clean Al(110) + 8.9 F/nm², recoil ejection of AlF from the surface, kick along the outward normal to the group AlF as a whole, which has 4 Al-F and 1 Al-Al bonds to the surface and whose Al lies 1.43 Å below the highest atom, 0.90 nm² cell at 0 K, one trajectory after a recoil of 11.63 eV; r2SCAN molecular dynamics; gain in potential energy (at 7.77 fs): 1.48 eV; gain in potential energy (at 15.92 fs): 3.82 eV; gain in potential energy (at 26.68 fs): 5.10 eV; gain in potential energy (at 37.68 fs): 5.62 eV; gain in potential energy (at 50.56 fs): 5.60 eV; gain in potential energy (at 65.28 fs): 6.41 eV